Simulation summary

MACE-MPA-0 (machine-learned potential) predicts that Rh2As (space group No. 225) has a bulk modulus K of 205 GPa.
PBEsol gives Ta6GeSi (space group Pm-3) a bulk modulus K of 209 GPa.
MACE-MPA-0 (machine-learned potential) predicts that CrBiMoSb3 (space group No. 6) has a bulk modulus K of 60 GPa.
PET-OMAD-S (machine-learned potential) gives Cs2AuPBr6 (space group No. 123) a bulk modulus K of 27 GPa.
LDA gives cubic SrTiO3 (space group Pm-3m) a bulk modulus K of 200 GPa. Measurements on SrTiO3 (Pm-3m) find a bulk modulus of 174.1 GPa (perovskite, cubic, 298 K, adiabatic, from single-crystal elastic constants, ultrasonic pulse).
PBE gives Mg2CdZnSe4 (space group Pm) a bulk modulus K of 47 GPa.
PET-OMat-S (machine-learned potential) gives Fe3PtNi (space group P4mm) a bulk modulus K of 181 GPa.
PBEsol gives B2SbP (space group No. 115) a bulk modulus K of 132 GPa.
PET-OMAD-S (machine-learned potential) gives Ta2MoTiSi4 (space group Pmm2) a bulk modulus K of 177 GPa.
PBE predicts that ZnIn2GeO6 (space group No. 187) has a bulk modulus K of 124 GPa.
SevenNet-0 (machine-learned potential) gives MgZnSiO4 (space group No. 74) a bulk modulus K of 180 GPa.
SevenNet-l3i5 (machine-learned potential) predicts that PbAl2SnO6 (space group No. 164) has a bulk modulus K of 127 GPa.
LDA predicts that Li2Y (space group No. 227) (same cell size and shape as Li2Ca) has a bulk modulus K of 15 GPa.
PET-OMat-S (machine-learned potential) predicts that RuNiGe2 (space group Pmc21) has a bulk modulus K of 158 GPa.
PBEsol gives MnAu (space group No. 221) (remark: not the ground state) a bulk modulus K of 140 GPa.
PBEsol gives ordered Mg0.5Zn0.5Al2O4 (space group No. 216) a bulk modulus K of 197 GPa.